r2SCAN meta-GGA gives Sr2CuO3 (Immm) a bulk modulus B of 108 GPa.
r2SCAN+rVV10 predicts that methylammonium hexafluorosilicate (Pnnm, no. 58) has a bulk modulus B of 18 GPa.
r2SCAN meta-GGA gives ordered CaIn$_{0.75}$Ga$_{0.25}$ (P4/mmm, no. 123) a bulk modulus B of 39 GPa.
r2SCAN meta-GGA predicts that the lanthanum magnesium copper germanide LaMgCuGe$_2$ (I$\bar{4}$m2, no. 119) has a bulk modulus B of 78 GPa.